Simulation summary

| Crystal | Space group | Case | Functional | E_vac − E_VBM (slab's XC functional) [eV] | Electron affinity χ at the slab's level of theory [eV] |
|---|---|---|---|---|---|
| CdCl2 | Pnnm | (110)-oriented surface, against: Si | r²SCAN+rVV10 | 8.40 | 5.05 |